Calculated properties

HSE06+D3(BJ) predicts that the (1 0 0) facet of VNbO4 [Imm2] (thickness t = 3.9 Å) has a magnetic moment per atom of 0.33 μB/atom.